First-principles data

Calculations on ordered Sn1.5Ge0.5CPb (R3m) with PET-MAD-S 1.6 (machine-learned potential) yield an atomic volume of 23.9 Å³ per atom.
Calculations on InNi2Ba2 (R-3m) with HSE yield a mean density of states in a window of roughly ±0.2 eV centred on EF of 0.777 states/eV per atom.
With RS-DDH, we obtain for ordered BaHf0.5Zr0.5O3 (Fm-3m) (biaxially strained by -3% in the (001) plane) a computed VBM–CBM gap of 5.26 eV.
Calculations on MoTa2Si6 (C222) with GGA-PBEsol (remark: without LO-TO splitting) yield a top zone-centre optical mode of 424 cm⁻¹.
With PET-OMAD-S+D3(BJ) (machine-learned potential), we obtain for γ-InSe (R3m) an atomic volume of 27.3 Å³ per atom.
With HSE, we obtain for defect chalcopyrite Al2CdTe4 a computed Eg^dir of 2.505 eV.
With PET-OMat-S+D3(BJ) (machine-learned potential), we obtain for ZnSiN2 (R-3m) (uniaxially strained by -0.5% along [11-20]) an atomic volume of 8.5 Å³ per atom.
Calculations on Li2KSbSe3S (Cm) with r2SCANh yield a computed Eg^dir of 2.219 eV.
Calculations on Ag2MgSiS4 (I-42m) with r2SCAN+D3(BJ) (remark: without LO-TO splitting) yield a top zone-centre optical mode of 513 cm⁻¹.
With SevenNet-l3i5 (machine-learned potential), we obtain for FeLa2TiO6 (P21/c) a bulk modulus B of 134 GPa.
Calculations on LiScSTe (P3m1) (on the lattice of LiLuSTe) with MACE-MPA-0 (machine-learned potential) (remark: without LO-TO splitting) yield a top zone-centre optical mode of 345 cm⁻¹.
Calculations on Ga3AlP2As2 (R3m) (+3% biaxial strain in the (11-20) plane, other dimensions held) with BLYP yield a computed VBM–CBM gap of 0.53 eV.
With GFN1-xTB (tight binding), we obtain for Si5CGe4 (I-4m2) (under +3.6% shear between [110] and [001]) a strain energy of 4.370 meV atom⁻¹ and a shearing stress (τ) of 1.922 GPa.
Calculations on Ga2Al2CaO7 (P-1) with r2SCAN+D3(BJ)-ATM yield a computed VBM–CBM gap of 4.01 eV.
With r²SCAN, we obtain for Sr2Ba2P2O (I4/mmm) a formation energy per atom of -1.81 eV per atom.
With GGA-PBEsol, we obtain for Al3Ga4NP6 (R3m) a formation energy per atom of -0.43 eV per atom.
Calculations on VMo (Imma) with MACE-MPA-0 (machine-learned potential) yield an atomic volume of 14.7 Å³ per atom.
With HSE, we obtain for PtZrGeSi (Pmn21) a computed VBM–CBM gap of 0.00 eV.
Calculations on ordered PbSnSeTe0.5S0.5 (Cm) (uniaxially strained by -1.6% along [010]) with HSE (remark: doubtful: the cells may differ in a second way, such as a distortion that only some of them made, so their differences needn't come from the stated change) yield an average lateral strain of 0.386 %.
With GGA-PBEsol, we obtain for ordered ZnSn0.5Si0.5As2 (I-42m) (under 0.5 GPa) a lowest ω_opt(Γ) (< 0 if imaginary) of 62.63 cm⁻¹.
With r2SCAN+rVV10, we obtain for Al6Ge5 (R-3c) a formation energy per atom of 0.04 eV per atom.
Calculations on SnSb2S2Te2 (R3m) with LDA (remark: doubtful: the gap is so narrow that the bands may be crossed or inverted) yield a computed VBM–CBM gap of 0.06 eV.
With vdW-DF-cx, we obtain for ScYSb (P4/nmm) a formation energy per atom of -0.94 eV per atom.
With WC, we obtain for Si2CGe (I-42d) (-2.25% (001) biaxial strain, out-of-plane dimension fixed) a computed VBM–CBM gap of 0.54 eV.